crystal, symmetry, system, theory, remark, result
wurtzite ZnO, P63mc, "Ag on Zn's site next to a vacancy of O, net spin 1 μB at charge 0 and 0 μB at charge -1", DD-r2SCAN, one charge is never the lowest (negative U); such values missed their lab check, "relaxation energy (charge 0, from the geometry of charge -1) 0.82 eV; Huang Rhys factor (charge 0, from the geometry of charge -1) 37; effective phonon energy (charge 0, along the 0/-1 configuration coordinate) 18 meV; relaxation energy (charge -1, from the geometry of charge 0) 0.88 eV; Huang Rhys factor (charge -1, from the geometry of charge 0) 33; effective phonon energy (charge -1, along the 0/-1 configuration coordinate) 23 meV"
c-boron nitride, -, "B_{N} defect, charge state 0, S = 1, approximately Cs symmetry", r2SCAN on HSE06 geometries, such values missed their lab check; the ground state is unsure; not corrected for spin contamination, zero-field splitting D (spin-spin part only) 7843 MHz; size of the zero-field splitting E (spin-spin part only) 462 MHz
monoclinic HfO2, P21/c, "Si on Hf's site next to Zr on Hf's site, charge -1, C1 symmetry, local vibrational mode: the highest of 2, mainly a stretch of O-Si", r²SCAN, "its lab check passed, but had no case like this", harmonic wavenumber 876 cm-1; harmonic wavenumber (³⁰Si in place of ²⁸Si at the defect's Si) 872 cm-1; harmonic wavenumber (¹⁸O in place of ¹⁶O at an O 1.67 Å from the defect's Si) 842 cm-1
In-doped polar orthorhombic ZrO2 (Pca2₁) with In on 6.25% of cation sites and charge-compensating vacancies on 1.56% of O sites, -, "(001) epitaxial film, biaxial strain of 0%, alloy modelled by one Zr30In2O63 SQS, spatially uniform switching by oxygen transit through the metal planes, via Pbcm", GGA-PBEsol, the same calculation in r2SCAN+rVV10 missed its lab check; real films switch at far lower fields, intrinsic coercive field from the path's steepest slope (forward) 16.9 MV/cm; intrinsic coercive field from the path's steepest slope (backward) 14.8 MV/cm
rhombohedral bismuth triselenide, "R-3m, No. 166", "As_{Se} defect, substitutional on Wyckoff site 6c, surrounded by 3 bismuth atoms at a mean 2.85 Å, atoms taken from and returned to the pure elements", HSE, not checked against measurements, formation energy with Fermi level in mid gap 1.26 eV; most stable charge with Fermi level in mid gap -1 e; formation energy with Fermi level at valence band top (charge -1) 1.68 eV
elementary step SiH3Cl* → SiH3* + Cl* on the Si-terminated (10-12) surface of NbSi2 at a preadsorbed Si coverage of 13.7 nm⁻², -, slab cell with a surface area of 1.53 nm², optB88-vdW//rev-vdW-DF2, the same calculation in rev-vdW-DF2 missed its lab check on clean surfaces' barriers; the surface itself rearranges; the layer has a lower arrangement that the search missed, reverse activation barrier from the separately adsorbed products 1.66 eV
amorphous oxide with a metal composition of In:Ga:Zn = 3:1:1, -, "In atom (bonded to 5 O; 2.72 Å from the defect) at interstitial H (charge -1; as a hydroxyl; nearest metals In at 2.3 Å, Zn at 2.3 Å, Zn at 2.6 Å, In at 2.7 Å and In at 2.8 Å)", HSE06 on r2SCAN geometries, "such values missed their lab check, which had only other elements; a learned potential made the glass; it may ionize in a larger cell; metals trap two of the electrons, and in HSE06 such forms are almost never as stable as charge +1; the sign means little, as η is near 1", quadrupole coupling C_Q of ¹¹⁵In 232 MHz
Al3Ti (titanium trialuminide), "I4/mmm, No. 139", "suspended (112)-oriented film, 1.83 nm in thickness,, D0₂₂ structure, 8 atomic layers, 300 K, current along [11-1]", RPBE on rescaled r2SCAN geometries, not checked against measurements; functionals differ widely on its moments, ballistic conductance per width (Fermi level shifted by -0.2 eV) 10.8 G₀/nm; ballistic conductance per width (Fermi level shifted by -0.1 eV) 8.93 G₀/nm; ballistic conductance per width (Fermi level shifted by +0.1 eV) 8.57 G₀/nm; ballistic conductance per width (Fermi level shifted by +0.2 eV) 8.13 G₀/nm
outward hopping of Cl atoms at the CoSi2(110) surface with Co/Si termination, -, "1.2 Cl atoms/nm², from the lowest-energy site at a depth of 2.15–4.3 Å to the lowest-energy site within 2.15 Å below the surface", RPBE on rescaled rev-vdW-DF2 geometries, "not checked against measurements; metastable, as a structure with a displaced host atom lies over 1 eV lower; a lower route may have been missed; the saddle leads to a state with a displaced host atom; not the effective barrier, as the route passes a lower minimum that would trap the atom", energy of the saddle point relative to the starting site (without zero-point energy) 0.54 eV
amorphous Ga-Zn-O with Ga:Zn = 1:2, -, hydroxyl's H at interstitial H (charge +1), HSE06 on r2SCAN geometries, "such values missed their lab check, which had only other elements; a learned potential made the glass; most sites include a lasting rearrangement of the glass", size of the quadrupole coupling C_Q of ²H (mean over 27 sites) 0.237 MHz; size of the quadrupole coupling C_Q of ²H (lowest of 27 sites) 0.120 MHz; size of the quadrupole coupling C_Q of ²H (highest of 27 sites) 0.295 MHz; scatter (1σ) of the size of the quadrupole coupling C_Q of ²H (over 27 sites) 0.046 MHz; size of the quadrupole coupling C_Q of ²H (mean over the 7 sites where its O is bonded to 1 Ga and 1 Zn) 0.213 MHz; size of the quadrupole coupling C_Q of ²H (mean over the 6 sites where its O is bonded to 1 Ga and 2 Zn) 0.208 MHz
five-coordinate site of FeF3(01-12), -, "reaction Fe* + 3 F* + 2 HCl(g) → Fe vacancy + FeFCl2(g) + 2 HF(g) at a top Fe atom (originally bonded to 5 F), 1.33 nm² slab cell", HSE06-D3(BJ)//r2SCAN+rVV10, r2SCAN+rVV10 missed its lab check on which materials etch, overall reaction energy per atom removed 3.69 eV
"initially bare Cu2O(111), after adsorbing 0.8 HCl per nm²", -, 1.24 nm² cell, r2SCAN+rVV10, "a rebuilt layer, which a real surface needn't reach; from a provisional projection; its electronic state is in doubt", "mean ICOHP of the intact back bonds to Cu, O before the modification (lifted surface Cu bonded to 1 Cl of the added atoms) -2.32 eV; mean ICOHP of the intact back bonds to Cu, O after the modification (lifted surface Cu bonded to 1 Cl of the added atoms) -1.59 eV"